compound & space group & case & functional & N(E) within ~0.2 eV of E$_F$ [states/eV per atom] \\
\hline
Nb$_3$WSe$_8$ & Cm, no. 8 & ultrathin sheet, number of layers: 1 & r²SCAN & 0.510 \\